crystal; space group; method; magnetic moment per atom [Bohr magnetons per atom]
hexagonal Ca(OH)Br; P63mc; r2SCAN+D3; 0.00
BaAg2ZrSe4; P2; r2SCAN; 0.00